DFT results

## single W adatom on the Mo_0.75Ru_0.25 top layer of Mo(110)
transition-state theory on r2SCAN+rVV10 results
remark: not checked against measurements; the added element's arrangement is assumed; the prefactor is assumed, and may be tenfold off
rate per path of exchange with a surface atom (25 °C): 2.1e-17 s⁻¹
rate per path of exchange with a surface atom (100 °C): 1.4e-11 s⁻¹
rate per path of exchange with a surface atom (250 °C): 6.4e-05 s⁻¹
rate per path of exchange with a surface atom (400 °C): 0.31 s⁻¹

## isolated W adatom on Al(111) under 3% biaxial tensile strain
transition-state theory on PBEsol results
remark: not checked against measurements; functionals disagree on its spin; the prefactor is assumed, and may be tenfold off
rate per path of exchange with a surface atom (25 °C): 9.4e+08 s⁻¹
rate per path of exchange with a surface atom (100 °C): 6.9e+09 s⁻¹
rate per path of exchange with a surface atom (250 °C): 7.2e+10 s⁻¹
rate per path of exchange with a surface atom (400 °C): 2.9e+11 s⁻¹

## isolated Ti adatom on Au(111) under 1.5% biaxial tensile strain
transition-state theory on r2SCAN+rVV10 results
remark: not checked against measurements; the prefactor is assumed, and may be tenfold off
rate per path of exchange with a surface atom (25 °C): 1.6e+08 s⁻¹
rate per path of exchange with a surface atom (100 °C): 1.2e+09 s⁻¹
rate per path of exchange with a surface atom (250 °C): 1.2e+10 s⁻¹
rate per path of exchange with a surface atom (400 °C): 4.2e+10 s⁻¹

## single Co adatom on the Cu_0.75Pb_0.25 top layer of Cu(111)
transition-state theory on PBEsol with r2SCAN+rVV10's prefactor results
remark: not checked against measurements; the added element's arrangement is assumed; the prefactor is assumed, and may be tenfold off
rate per path of exchange with a surface atom (25 °C): 1.1e-06 s⁻¹
rate per path of exchange with a surface atom (100 °C): 0.0054 s⁻¹
rate per path of exchange with a surface atom (250 °C): 90 s⁻¹
rate per path of exchange with a surface atom (400 °C): 20000 s⁻¹